Calculations on WPt3 in #59 with r²SCAN yield a B_0 of 307 GPa.

With r²SCAN, we obtain for DyBi2O4I in #123 a B_0 of 74 GPa.

With r²SCAN+rVV10, we obtain for SrTa2S6 in C2/m a B_0 of 48 GPa.

With r²SCAN, we obtain for ZrRhCu2 in I4/mmm a B_0 of 171 GPa.

Calculations on VWTe4 in #8 with r²SCAN+rVV10 yield a B_0 of 46 GPa.

With r²SCAN, we obtain for BaNd2Mo4O16 in #15 a B_0 of 52 GPa.

With r²SCAN, we obtain for Sc4Pd2AgIn in #166 a B_0 of 99 GPa.

Calculations on MnPt2Cu in P4/mmm with r²SCAN yield a B_0 of 195 GPa.